Compound; Symmetry; Case; Functional; Result
PON; Pmmn, #59; -; HSE06; calculated least direct gap 4.38 eV
LaScSe3; Pnma, #62; temperature: 300; Boltzmann equation in PET-MAD, on a structure that the potential relaxed and DFT didn't; "mean lattice thermal conductivity at 300 K by the Boltzmann equation in a learned potential 2.13 W/(m K); lattice thermal conductivity in its best direction at 300 K by the Boltzmann equation in a learned potential 2.37 W/(m K); lattice thermal conductivity in its worst direction at 300 K by the Boltzmann equation in a learned potential 1.94 W/(m K); ratio of the best direction's lattice thermal conductivity to the worst's at 300 K by the Boltzmann equation in a learned potential 1.22; mean lattice thermal conductivity with one isotope of each element at 300 K by the Boltzmann equation in a learned potential 2.16 W/(m K); mean width of the phonons, as a share of their frequency, at 300 K by the Boltzmann equation in a learned potential 1.5 %"